Mo2FeKO8 (P-3m1) | r2SCAN+U | E_f -1.98 eV per atom
Hf5Ge3 (P63/mcm) | r2SCAN | a-axis plasma energy 2.6 eV | ħω_p,c 3.9 eV
Ba2PtZrO6 (Fm-3m), holes | r2SCAN + spin-orbit coupling | 300 K Seebeck coefficient when doped to 1e+18 carriers per cubic centimeter 701 uV/K | 300 K Seebeck coefficient when doped to 1e+19 carriers per cubic centimeter 503 uV/K | 300 K Seebeck coefficient when doped to 1e+20 carriers per cubic centimeter 307 uV/K | 300 K Seebeck coefficient when doped to 1e+21 carriers per cubic centimeter 132 uV/K
Ga2AuAgO4 (P-6m2) | r2SCAN (remark: without LO-TO splitting) | highest phonon wavenumber at q = 0 (without LO–TO splitting) 704 1/cm
wurtzite GaAs | r2SCAN | pressure shift rate of the highest-frequency vibrational mode 4.3 cm-1/GPa | −d ln ω_max/d ln V 1.18 | minimum phonon Gruneisen parameter with a low-frequency cutoff of 50 cm-1 -1.2 | bulk modulus of elasticity 72 GPa [experimental value: GaAs (F-43m): bulk modulus 75.5 GPa]
VInMg2O6 (R3) | r2SCAN | maximum longitudinal piezoelectric stress coefficient 2.32 C m⁻² | maximum d33 over all directions 17.6 pC/N | maximum shear piezoelectric response d_shear 34.1 pC/N | magnitude of the hydrostatic piezoelectric coefficient dh 7.0 pC/N | maximum longitudinal piezoelectric voltage coefficient g33* 81.4 mV m/N | maximum k_t² 11.7 %
BiI3 (P-31m), electrons | HSE06 + spin-orbit coupling | 300 K Seebeck coefficient when doped to 1e+18 carriers per cubic centimeter -362 uV/K | 300 K Seebeck coefficient when doped to 1e+19 carriers per cubic centimeter -178 uV/K | 300 K Seebeck coefficient when doped to 1e+20 carriers per cubic centimeter -57 uV/K | 300 K Seebeck coefficient when doped to 1e+21 carriers per cubic centimeter -29 uV/K
Sr2NaIO6 (P21/c), at T = 600 K | r2SCAN | phonon thermal conductivity 1.1 W/(m·K) | κL (isotopically pure) 1.1 W/(m·K) | κph with boundary scattering for 100 nm grains 1.0 W/(m·K) | phonon thermal diffusivity Dph 0.40 mm²/s | CV per unit volume 2.84 MJ/(m³ K) | anharmonic linewidth/frequency (heat-capacity-weighted, %) 6.7
titanite (TiCaSiO5) (C2/c) | r2SCAN | Ca phonon band center 199 1/cm | Ti phonon band center 310 1/cm | Si phonon band center 580 1/cm | O phonon band center 476 1/cm
ThPtSn (F-43m), at 300 K | r2SCAN | cubic-to-harmonic force ratio in percent at classical thermal displacements 14 | 100 × τ_4ph⁻¹/τ_total⁻¹ for heat-carrying modes 10 | percentage of lattice thermal conductivity from wave-like tunnelling 2
Sc4Y3LaO12 (Pm), electrons | HSE06 + spin-orbit coupling | maximum power factor per unit relaxation time (PF/τ) at 300 K 9.3 ×10¹⁰ W/(m K² s) | maximum power factor per unit relaxation time (PF/τ) at 600 K 19 ×10¹⁰ W/(m K² s) | maximum power factor per unit relaxation time (PF/τ) at 900 K 24 ×10¹⁰ W/(m K² s)
MnTb7Br12 (R-3) | r2SCAN+rVV10 | vibrational contribution to the free energy at 50 K 18 meV/atom | vibrational contribution to the free energy at 100 K 11 meV/atom | vibrational contribution to the free energy at 200 K -18 meV/atom | vibrational contribution to the free energy at 298 K -59 meV/atom | vibrational contribution to the free energy at 600 K -229 meV/atom | vibrational contribution to the free energy at 1000 K -515 meV/atom